Computed values

| crystal | space group | system | functional | remark | result | observed |
|---|---|---|---|---|---|---|
| As | R-3m | NSP calculation | DFT (r2SCAN) | - | formation energy 0.00 eV atom⁻¹ | As (yellow): formation enthalpy 14.6 kJ/mol (relative to grey arsenic) |
| FeCo₆Ga₃ | P2₁/m | - | DFT (r2SCAN) | - | net spin moment 1.12 Bohr magnetons per atom | - |
| Ca₆Sn₂O | Fm-3m | (100) facet | DFT (r2SCAN) | may be polar | E_surf 0.90 J m⁻² | - |
| Li₂ZnSnTe₄ | I-42m | - | hybrid DFT (HSE06) | - | calculated Eg 1.34 eV | - |